DFT results

Crystal; Symmetry; System; Theory; Remark; Result
TaPt2Se3Te3; P3m1, no. 156; -; rev-vdW-DF2; -; atomic volume 24.2 Å^3/atom
Au4Ga3Bi3; P3m1, no. 156; under biaxial strain of -1% in the (0001) plane; MS-PBEl; -; N(E) within ~0.2 eV of EF 0.421 states/eV per atom
BaSrTl2I6; R3, no. 146; +4.5% [0001] uniaxial strain; DFT-r2SCAN; -; calculated electronic band gap 3.77 eV
Tl2GeSe3; P-1, no. 2; under biaxial strain of +1.5% in the (001) plane, other dimensions fixed; DFT-r2SCAN; doubtful; electron effective mass m* 0.47 m_0